Ra2MgAs2 [Ibam]; r2SCAN+rVV10; electron effective mass m*: 0.41 m0